## Ru(0001) with adsorbed cyclo-C(CH2CH3)CH2CH2CH2CH
optB88-vdW//rev-vdW-DF2 results
remark: the same calculation in rev-vdW-DF2 missed its lab check
ΔE_ads (negative for stable adsorption): -1.48 eV
formation energy referenced to gas-phase CH4 and H2: 4.39 eV

## gaseous FeI(CO)2⁺, quintet, cation of: dicarbonyliodoiron
ωB97X-D3(BJ) results
Fe–I distance: 2.401 Å
centre-to-ligand Fe–C distance: 2.116 Å
C-Fe-C bond angle: 138 °
C–Fe–I interatomic angle: 111 °

## F loss from PF2* to give PF* and F* on the Si-terminated (10-11) facet of hexagonal-phase MoSi2
harmonic transition-state theory on rev-vdW-DF2 results
remark: this method missed its lab check on barriers; the surface itself rearranges
log₁₀ of the forward rate constant kf (s⁻¹) at 200 °C: 6.1
log₁₀ of the forward rate constant kf (s⁻¹) at 300 °C: 7.3
log₁₀ of the forward rate constant kf (s⁻¹) at 400 °C: 8.1
log10(k_rev/s⁻¹) at 300 °C, per site at unit coverages: 3.5

## methylated amorphous SiO2 as a model for SiOCH, with 2.8 Si–CH3 nm⁻² and 1.4 OH nm⁻², reaction O-H* + Ru(tmm)(CO)3 → O-Ru(CO)3(tmm·H)* (Ru(tmm)(CO)3 = tricarbonyl(trimethylenemethane)ruthenium), 1.45 nm² cell
HSE06-D3(BJ)//r2SCAN+rVV10 results
remark: not checked against measurements; one patch of a glass that a learned potential made; the slab may have a lower form
energy change of reaction from isolated reactants to adsorbed products: -0.82 eV

## polar orthorhombic (Pca21) ZrO2 with Gd on 12.5% of the cation sites, Ti on 6.25% of the cation sites and compensating vacancies on 3.12% of the O sites, stress-free, one quasi-random Zr26Gd4Ti2O62 cell, single domain, axis 1 the long one and 3 along the polarization as counted from fluorite
DFT (r2SCAN) results
remark: not checked against measurements; the polar phase is strongly distorted
piezoelectric coefficient e33: -0.57 C/m²
piezoelectric coefficient e31: -0.71 C/m²
piezoelectric coefficient e32: -0.59 C/m²
piezoelectric coefficient e15: 0.02 C/m²
piezoelectric coefficient e24: 0.78 C/m²

## MoF6/α-MoO3(010) adsorption system, bare surface, coverage 0.77 per nm², intact
HSE06-D3//r2SCAN+rVV10 results
remark: not checked against measurements
binding energy to the surface (negative if bound): -0.36 eV

## atomic P adsorbed on Si-terminated C54-TiSi2(111)
rev-vdW-DF2 results
total net Bader charge summed over the adsorbate atoms: -1.16 e
adsorption-induced work function change at a coverage of one adsorbate per 1.36 nm²: 0.09 eV
maximum harmonic vibrational wavenumber of the adsorbate: 303 cm⁻¹

## N–Au pair (neutral atoms, isolated), lowest electronic state found, spin-unrestricted
scalar-relativistic r2SCAN results
⟨S²⟩ at 0.5 Å: 2.01
⟨S²⟩ at 0.6 Å: 2.01
⟨S²⟩ at 0.7 Å: 2.01
⟨S²⟩ at 0.8 Å: 2.01
⟨S²⟩ at 0.9 Å: 2.00
⟨S²⟩ at 1 Å: 2.00

## the reaction SiHF3* → SiHF2* + F* on Si-terminated Mo3Si(110)
harmonic transition-state theory on RPBE//rev-vdW-DF2 results
log₁₀ of the forward rate constant kf (s⁻¹) at 200 °C: 6.0
log₁₀ of the forward rate constant kf (s⁻¹) at 300 °C: 7.3
log₁₀ of the forward rate constant kf (s⁻¹) at 400 °C: 8.2
log10(k_rev/s⁻¹) at 300 °C, per site at unit coverages: 5.9
log10 of the fraction of gas-phase collisions with the surface that lead to reaction at 300 °C: -8.4

## amorphous InGaZnO_x (In/Ga/Zn molar ratio 3/1/2), Zn atom (bonded to 5 O; to 4 O without the defect; 3.55 Å from the defect) at interstitial H (charge -1; as H on metal; nearest metals Ga at 1.6 Å, Zn at 2.1 Å, In at 3.1 Å, Zn at 3.2 Å and In at 3.3 Å)
DFT (r2SCAN) results
remark: not checked against measurements; a learned potential made the glass; usually not the lowest form at this charge; includes a lasting rearrangement of the glass; without the cell's charged background, about 0.2 eV higher per unit of positive charge; with the core hole its sign may differ
Zn 1s BE shift (initial state only) vs. mean Zn BE of the defect-free film: 0.09 eV
Zn 1s binding energy shift in the initial-state approximation, relative to the same atom without the defect: -0.58 eV

## gaseous SnEtCl3, name: trichloro(ethyl)tin
binary-encounter-Bethe (BEB) theory on Hartree-Fock orbitals with an ωB97M-V threshold results
remark: not checked against measurements
total electron ionization cross section at 12 eV: 0.155 Å²
total electron ionization cross section at 15 eV: 1.71 Å²
total electron ionization cross section at 20 eV: 5.95 Å²
total electron ionization cross section at 30 eV: 11.8 Å²
total electron ionization cross section at 50 eV: 16.6 Å²
total electron ionization cross section at 70 eV: 17.4 Å²

## V_O in amorphous In-Ga-Zn-O (In:Ga:Zn = 1:4:1 at. ratio), 174-atom sample no. 4
HSE06 + transition-state theory with r2SCAN prefactors results
remark: a learned potential made the glass; not checked against measurements
log10 of the defect diffusion coefficient in cm²/s at 100 °C, with the Fermi level at the CBM and trapping at charge 0: -21.9
log10 of the defect diffusion coefficient in cm²/s at 200 °C, with the Fermi level at the CBM and trapping at charge 0: -17.3
log10 of the defect diffusion coefficient in cm²/s at 300 °C, with the Fermi level at the CBM and trapping at charge 0: -14.3
log10 of the defect diffusion coefficient in cm²/s at 400 °C, with the Fermi level at the CBM and trapping at charge 0: -12.2

## Pca2_1 HfO2:(Gd,Si) with 6.25% Gd and 3.12% Si on the cation sublattice and 1.56% charge-compensating V_O on the O sublattice, stress-free, one quasi-random Hf29Gd2SiO63 cell, uniform polarization reversal through the tetragonal structure
HSE06 on r2SCAN+rVV10 geometries results
remark: 4f levels left out
calculated bandgap energy (at the transition state): 5.4 eV

## pristine (0001) facet of α-phase Al2O3, C atom (in C2H5; bonded to 2 H and C, and to Al of the surface; one of 2 alike) of reacted AlEt3 (split into C2H5Al (on O) and 2 × C2H5 (on Al)), coverage 0.73 per nm²
PBEsol ΔSCF on r2SCAN+rVV10 geometries results
remark: not checked against measurements; other products may be lower
binding-energy shift ΔEB of the C 1s level relative to C with 2 H, C and Al as neighbors in gaseous Et3Al: -1.73 eV

## atom of chlorine replacing aluminum at the coincidence interface joining the (110) face of NiAl to the (0001) face of ruthenium, substituting on the most open Al site, one solute atom per 0.93 nm², matched at 8:15 surface cells, rotated by 30°, Ru strained by -0.2% and -2.2%
DFT (r2SCAN) results
remark: not checked against measurements; an idealized interface, with no sites tried inside the Ru
bulk-to-segregation-site energy difference for the solute, substitutional in bulk NiAl as reference (negative = exothermic segregation): -0.76 eV

## amorphous InGaZnO_x (In/Ga/Zn molar ratio 1/3/6), Zn atom (neighbours O at 1.95, 2.00, 2.02 and 2.10 Å; nearest metal Ga at 2.61 Å; 1.98 Å from the defect) at an O vacancy (charge +1; the missing O was bonded to 1 Ga and 3 Zn; nearest metals Ga at 1.6 Å, Zn at 2.0 Å, Zn at 2.0 Å, Zn at 2.6 Å and Zn at 3.5 Å)
LAK on r2SCAN geometries results
remark: a learned potential made the glass; this form is never the stable one in HSE06
s-channel spin population in the atom's projector augmented-wave sphere: -0.002 electrons
p-electron spin moment of the atom within its PAW sphere: -0.001 electrons
nd↑ − nd↓ in the atom's PAW sphere: 0.004 electrons

## Si-I, Cu interstitial, in its lowest form at each charge
DD-r2SCAN results
one third of the trace of the isotropic elastic dipole tensor, Tr(P)/3, in the 0 charge state (positive if the defect expands the lattice): 2.6 eV

## freestanding HfO2 membrane with (-101) faces and 8 cation layers, derived from the monoclinic P21/c polymorph, with 3 H2O taken up on each face per 35 Å² cell
r2SCAN on r2SCAN+rVV10 geometries results
remark: not checked against measurements; sensitive to the arrangement of H
magnitude of the vacuum potential step across the slab: 0.07 eV

## zinc blende Al0.75Sc0.25N with Ca on 12.5% of the cation sites and compensating vacancies on 4.17% of the N sites, stress-free, one quasi-random Al30Sc12Ca6N46 cell
r2SCAN+rVV10 results
effective coordination number around Al: 3.8
average length of bonds to Al: 1.903 Å
effective coordination number around Sc: 3.9
average length of bonds to Sc: 2.079 Å
effective coordination number around Ca: 3.3
average length of bonds to Ca: 2.273 Å

## TaCl5 adsorbed on β-Si3N4(0001) with 6.0 NH2 and 6.0 NH per nm², coverage 0.67 per nm², intact
ωB97M-V//r2SCAN+rVV10 results
remark: not checked against measurements; a bond of the surface opens
binding energy to the surface (negative if bound): -1.70 eV

## hydroxylated wurtzite ZnO(0001) surface with 5.6 OH per nm² in bridge sites, C atom (in C6H6N; bonded to H and 2 C; one of 5 alike) of the adsorbed product of the step OH* + aniline → NHPh* + H2O, coverage 0.92 per nm²
HSE06 ΔSCF on r2SCAN+rVV10 geometries results
remark: the slab has an unscreened polarization field; the slab's own field lowers the top's lines by roughly 0.2 eV against the substrate's; the product may have lower forms
C 1s binding energy (referenced to the vacuum level of the adsorbate-free surface, calibrated to one measured line): 287.50 eV

## V_O in amorphous In-Ga-Zn-O (In:Ga:Zn = 1:2:1 at. ratio), mean over 5 sites with 1 In + 1 Ga + 1 Zn around the O site, Fermi level at the conduction band minimum, against ½O2
hybrid DFT (HSE06) results
remark: a learned potential made the glass; not checked against measurements
defect formation energy E^f[X^q] for q = 0: 3.58 eV

## amorphous TiO2 film surface with an areal OH density of 4.1/nm², reaction O-H* + HfCpCl3 → O-HfCl3* + CpH (HfCpCl3 = trichloro(cyclopentadienyl)hafnium), 1.46 nm² cell, gas at 10 Pa
transition-state theory on ωB97M-V//r2SCAN+rVV10 results
remark: r2SCAN+rVV10 missed its lab check on sticking probabilities; one patch of a glass that a learned potential made; with estimated vibrations
log10(r_net / s⁻¹) per site at 150 °C, competing reactions neglected: -4.6
log10(r_net / s⁻¹) per site at 250 °C, competing reactions neglected: -1.3
log10(r_net / s⁻¹) per site at 350 °C, competing reactions neglected: 0.3
log10(r_net / s⁻¹) per site at 450 °C, competing reactions neglected: 0.0

## F-terminated m-ZrO2(-111) (18.0 F nm⁻²), reaction Zr(hfac)2* + 2 F* → Zr vacancy + ZrF2(hfac)2(g) at a top Zr atom (originally bonded to already come out onto the surface, 6.4 Å from its site, and has 6 F), in a rebuilt form of the surface, 1.33 nm² cell
ωB97M-V//r2SCAN+rVV10 results
remark: not checked against measurements; crowded by its periodic images; the surface has many rebuilt forms, and lower ones may exist; the surface is metastable, as it has a lower form
E_des(etch product): 3.33 eV